Computed values

orthorhombic Bi3InTe6 (space group #36), neutral bismuth vacancy (V_Bi) (site 1 of 2), 40-atom cell, chemical potentials of the pure elements
functional: PET-OMat-S (machine-learned potential)
formation energy: 1.21 eV

ScRhCuSi2 (space group I-4m2), neutral Si-on-Cu antisite, 25-atom cell, from the pure elements
functional: r2SCAN
formation energy: 0.33 eV

LaRh2PtB (space group P4/mmm), neutral B vacancy, 30-atom cell, from the pure elements
functional: r2SCAN+SOC
remark: doubtful: it includes the strain energy of another functional's geometry
formation energy: 0.98 eV

trigonal Sn4PtS10 (space group #164), neutral tin vacancy (V_Sn) (site 2 of 2), 45-atom cell, chemical potentials of the pure elements
functional: rVV10
formation energy: 2.83 eV

Cu4In3Sn (space group Pmm2), neutral Cu vacancy (next to 2 Cu, 3 In and 4 Sn), 32-atom cell, from the pure elements
functional: LDA
remark: doubtful: it includes the strain energy of another functional's geometry
formation energy: 0.47 eV

cubic Hf3ZrN (space group #221), neutral hafnium vacancy (V_Hf), 35-atom cell, chemical potentials of the pure elements
functional: SevenNet-0 (machine-learned potential)
formation energy: 2.96 eV

rhombohedral Hf2NbMo3 (space group #166), neutral niobium vacancy (V_Nb), 24-atom cell, chemical potentials of the pure elements
functional: BLYP
remark: doubtful: it includes the strain energy of another functional's geometry
formation energy: 2.14 eV

V3SiC (space group Pnma), neutral C vacancy, 40-atom cell, from the pure elements
functional: r2SCAN
formation energy: 2.06 eV

monoclinic Zr2Ta3Si4 (space group #14), neutral silicon vacancy (V_Si) (next to 1 Si, 5 Ta and 3 Zr), 36-atom cell, chemical potentials of the pure elements
functional: r2SCAN
formation energy: 2.83 eV

monoclinic Na8Cu5O10 (space group #8), neutral copper vacancy (V_Cu) (site 2 of 3), 46-atom cell, chemical potentials of the pure elements
functional: HSE06
remark: doubtful: it includes the strain energy of another functional's geometry
formation energy: 2.63 eV

trigonal RbK3Na2As2 (space group #156), neutral sodium antisite on the potassium site (Na_K) (next to 4 As, 3 K, 3 Na and 1 Rb), 32-atom cell, chemical potentials of the pure elements
functional: PBEsol
formation energy: 0.07 eV

tetragonal Hf2Ti4In2C (space group #139), neutral titanium antisite on the hafnium site (Ti_Hf), 36-atom cell, chemical potentials of the pure elements
functional: r2SCAN
formation energy: 0.00 eV

orthorhombic Ga3BNP3 (space group #38), neutral nitrogen vacancy (V_N), 48-atom cell, chemical potentials of the pure elements
functional: HSE06
remark: doubtful: it includes the strain energy of another functional's geometry
formation energy: 2.41 eV

PdCuP2O7 (space group C2), neutral O vacancy (site 4 of 4), 33-atom cell, from the pure elements
functional: HSE06
remark: not the ground state; doubtful: it includes the strain energy of another functional's geometry
formation energy: 3.41 eV

monoclinic YSc3Al2N6 (space group #12), neutral scandium vacancy (V_Sc) (site 1 of 2), 36-atom cell, chemical potentials of the pure elements
functional: r2SCAN
formation energy: 10.29 eV

tetragonal Sc2ZrZn (space group #123), neutral zinc vacancy (V_Zn), 32-atom cell, chemical potentials of the pure elements
functional: PBEsol
formation energy: 1.57 eV

monoclinic Ba2SnGe (space group #11), neutral barium vacancy (V_Ba) (next to 8 Ba, 3 Ge and 4 Sn), 32-atom cell, chemical potentials of the pure elements
functional: r2SCAN
formation energy: 2.25 eV

tetragonal Ti3CrPt12 (space group #123), neutral titanium vacancy (V_Ti) (site 1 of 2), 32-atom cell, chemical potentials of the pure elements
functional: PET-OMat-S (machine-learned potential)
formation energy: 3.42 eV

triclinic In2HgTe2 (space group #2), neutral tellurium antisite on the indium site (Te_In) (next to 6 Te), 30-atom cell, chemical potentials of the pure elements
functional: SOGGA
remark: doubtful: it includes the strain energy of another functional's geometry
formation energy: 0.92 eV

trigonal Cr2TiW2N5 (space group #156), neutral chromium vacancy (V_Cr) (site 1 of 2), 40-atom cell, chemical potentials of the pure elements
functional: r2SCAN
remark: doubtful: the cells may be in different spin or electronic states, so their differences needn't come from the stated change
formation energy: -3.76 eV

orthorhombic PtPd14Cu (space group #38), neutral platinum antisite on the palladium site (Pt_Pd) (site 3 of 7), 48-atom cell, chemical potentials of the pure elements
functional: r2SCAN+rVV10
formation energy: -0.08 eV

tetragonal Ca3MgIn12 (space group #123), neutral indium vacancy (V_In) (site 5 of 5), 32-atom cell, chemical potentials of the pure elements
functional: PET-MAD-S 1.6 (machine-learned potential)
formation energy: 0.56 eV

InSe2, neutral indium vacancy (V_In) in a sheet, 24-atom host supercell, In-rich regime
functional: r2SCAN+D3(BJ)-ATM
formation energy: 4.07 eV

trigonal TlGeSbBr6 (space group #149), neutral interstitial oxygen (O_i), 27-atom cell, chemical potentials of the pure elements
functional: HSE06
remark: doubtful: it includes the strain energy of another functional's geometry
formation energy: 3.15 eV

triclinic Sn2Ge5 (space group #1), neutral tin vacancy (V_Sn) (site 2 of 4), 28-atom host supercell, Sn-rich regime
functional: r2SCAN+SOC
remark: doubtful: it includes the strain energy of another functional's geometry
formation energy: 2.62 eV

monoclinic Sr2InAs2 (space group #9), neutral indium vacancy (V_In), 30-atom cell, chemical potentials of the pure elements
functional: r2SCAN+SOC
remark: doubtful: it includes the strain energy of another functional's geometry
formation energy: -0.36 eV

trigonal YZr3Al8 (space group #156), neutral zirconium antisite on the aluminum site (Zr_Al) (site 1 of 4), 36-atom cell, chemical potentials of the pure elements
functional: HSE06
remark: doubtful: it includes the strain energy of another functional's geometry
formation energy: 1.04 eV

TiCu2Al (space group P4mm), neutral Ti vacancy (site 2 of 3), 48-atom cell, from the pure elements
functional: MACE-MPA-0 (machine-learned potential)
formation energy: 2.25 eV

tetragonal Si5C3 (space group #121), neutral silicon vacancy (V_Si) (3-fold site), 40-atom host supercell, C-rich regime
functional: r2SCAN
remark: doubtful: a label or description may not fit the structure that was computed
formation energy: 2.70 eV

monoclinic Sc4In2AlN7 (space group #8), neutral indium vacancy (V_In) (site 2 of 2), 42-atom cell, chemical potentials of the pure elements
functional: r2SCAN+D3(BJ)-ATM
formation energy: 5.37 eV

hexagonal AgAuAl2O4 (space group #187), neutral gold vacancy (V_Au), 32-atom cell, chemical potentials of the pure elements
functional: r2SCAN
formation energy: 0.28 eV

rhombohedral Rb3NbSe3Te (space group #160), neutral rubidium interstitial (Rb_i), 32-atom cell, chemical potentials of the pure elements
functional: r2SCAN
formation energy: 0.26 eV